Calculated properties

When skutterudite PrRu4P12 is calculated with r2SCAN, the interband ε2 (3 eV) is 13 and the interband ε2 (5 eV) is 17.